## CsRbAu2Se2, (010)-cut slab, approximately 11 Å thick, indexed in the ordered unit cell, with Ag on the outermost Rb sites
HSE06@PBE results
ionization energy: 5.18 eV

## wolframite-type scandium orthotantalate, (001) face, t_film = 7.6 Å
HSE03 results
ionization energy: 7.34 eV

## monoclinic GeSi2 (C2/c), (001) face, 16.2 Å film with H-terminated surfaces
r2SCAN results
ionization energy: 4.56 eV

## β-gallium sesquioxide (C2/m), (100) face, t_film = 17.9 Å
PBEsol results
ionization energy: 7.07 eV

## Sc2CSe (R-3m), (11-20) surface, 5.3 Å film
revPBE results
ionization energy: 3.27 eV

## 1T-hafnium(IV) selenide, ultrathin sheet, number of layers: 1
PBE0@PBE results
ionization energy: 6.29 eV

## tetragonal Pb3SSeTe (I4mm), (100) face, t_film = 6.5 Å
PBEsol results
ionization energy: 4.49 eV

## rhombohedral Hg5SSe4 (R3m), (11-20) face, t_film = 8.6 Å
WC results
ionization energy: 5.30 eV

## Ga2Al2P3As (Cm), (010) surface, 3.9 Å film
r2SCAN+rVV10 results
ionization energy: 5.98 eV

## orthorhombic Cd4ZnS3Se2 (Imm2), (100) face, t_film = 4.1 Å
HSE06+D3(BJ) results
ionization energy: 6.52 eV

## As4S3Se3, neutral missing S atom (V_S) (site 2 of 3) in a sheet, 30 atoms per supercell
PBE+D3(BJ) results
remark: doubtful
ionization energy: 4.93 eV

## zirconium(IV) silicate (ZrSiO4), (110)-cut slab, about 9 Å thick, with selenium in place of the outermost oxygen
r2SCAN results
ionization energy: 5.63 eV

## periclase (magnesium monoxide), (110) face, t_film = 7.4 Å
PBEsol results
ionization energy: 4.64 eV
experimental value: MgO (Fm-3m): ionisation energy = 6.7 eV (MIES)

## orthorhombic tridymite (silicon(IV) oxide) (C2221), (110) face, t_film = 4.4 Å
HSE06@PBE results
ionization energy: 9.75 eV
experimental value: SiO2 (amorphous): ionisation energy = 9.4 eV

## monoclinic Al4PAs2Sb (Cm), (010) face, t_film = 4.1 Å
PBEsol results
ionization energy: 5.60 eV

## orthorhombic ScGaAlN3 (Imm2), (010) face, t_film = 6.6 Å
HSEsol results
ionization energy: 5.17 eV

## CdZnSSe (P3m1), (11-20) surface, 6.1 Å film
r2SCAN results
ionization energy: 6.18 eV

## Ga6Te2SeS3, ultrathin sheet
rSCAN results
ionization energy: 6.02 eV

## B3 aluminum monophosphide, (110) face, t_film = 9.7 Å
PBEsol results
ionization energy: 5.72 eV

## BiSbTe3 (P21/m), sheet, 1 layer
PBE+D4 results
ionization energy: 5.11 eV

## orthorhombic WMoSe4 (Pmmn), ultrathin sheet, number of layers: 1
rev-vdW-DF2 results
ionization energy: 5.43 eV

## ilmenite-type zinc metatitanate, (0001) face, t_film = 18.4 Å
PBEsol results
ionization energy: 6.47 eV

## tetragonal Ga2AlP3 (I-4m2), (100) face, t_film = 7.7 Å
PBEsol+D3(BJ) results
ionization energy: 5.46 eV

## LiOH (P4/nmm), sheet, 1 layer
PBE+D3(BJ) results
ionization energy: 5.12 eV